DFT results

[r2SCAN molecular dynamics] AlN(0001), with NH2 on three in four of the top Al atoms and NH3 on the rest, then modified (NH2 replaced by F: 1.0 per nm²), recoil ejection of AlF from the surface, outward-normal kick to AlF (3× Al-N surface bonds, Al at −2.52 Å relative to the highest atom), 1.00 nm² cell area, 0 K, one trajectory, 15.69 eV recoil, fragment comprising the kicked atoms and ligands that remained bound to them, less any that dissociated (remark: may be off, as the trajectory didn't conserve energy well): KE_⊥ of the departing fragment at 90.61 fs = 0.59 eV, KE_⊥ of the departing fragment at 175.72 fs = 0.11 eV, KE_⊥ of the departing fragment at 211.72 fs = 1.08 eV, KE_⊥ of the departing fragment at 236.56 fs = 0.61 eV, KE_⊥ of the departing fragment at 265.68 fs = 0.54 eV
[r2SCAN molecular dynamics] clean amorphous HfO₂ after addition of HCl at 2.5 nm⁻², recoil ejection of Hf from the surface, kick along the outward normal to the Hf atom, which has 5 Hf-O and 2 Hf-Cl bonds to the surface and lies 1.56 Å below the highest atom, 1.19 nm² cell at 0 K, one trajectory after a recoil of 19.06 eV, the departing fragment being the kicked atoms with any ligands that hung on them, less any that have broken away (remark: may be off, as the trajectory didn't conserve energy well; a learned potential made the glass): KE_⊥ of the departing fragment at 11.8 fs = 17.38 eV, KE_⊥ of the departing fragment at 23.8 fs = 14.55 eV, KE_⊥ of the departing fragment at 37.3 fs = 11.64 eV, KE_⊥ of the departing fragment at 52.3 fs = 8.47 eV, KE_⊥ of the departing fragment at 70.3 fs = 5.15 eV, KE_⊥ of the departing fragment at 95.8 fs = 2.60 eV
[r2SCAN molecular dynamics] bare monoclinic WO3(001), recoil ejection of WO from the surface, kick along the outward normal to the group WO as a whole, which has 5 W-O bonds to the surface and whose W lies 1.65 Å below the highest atom, 1.08 nm² cell at 0 K, one trajectory after a recoil of 13.67 eV, the departing fragment being the kicked atoms with any ligands that hung on them, less any that have broken away (remark: may be off, as the trajectory didn't conserve energy well): KE_⊥ of the departing fragment at 179.51 fs = 1.43 eV, KE_⊥ of the departing fragment at 218.5 fs = 1.74 eV, KE_⊥ of the departing fragment at 260.5 fs = 1.07 eV, KE_⊥ of the departing fragment at 311.5 fs = 1.14 eV, KE_⊥ of the departing fragment at 356.5 fs = 1.14 eV
[r2SCAN molecular dynamics] O-modified Al(111) (7.3 O nm⁻² added to the bare surface), recoil ejection of AlO from the surface, outward normal recoil on the AlO moiety as a whole, bridging ligands shared with neighbours included, surface coordination 8 Al-Al/1 Al-O/2 O-Al, Al 0.70 Å down from the highest atom, 0.83 nm² surface cell, 0 K, 11.66 eV, one trajectory, ejecta defined as the kicked atoms with ligands still bound, less any that have separated: KE_⊥ of the departing fragment at 7.49 fs = 10.67 eV, KE_⊥ of the departing fragment at 15.02 fs = 9.12 eV, KE_⊥ of the departing fragment at 22.64 fs = 7.51 eV, KE_⊥ of the departing fragment at 32.08 fs = 5.71 eV, KE_⊥ of the departing fragment at 43.81 fs = 4.05 eV, KE_⊥ of the departing fragment at 56.53 fs = 2.71 eV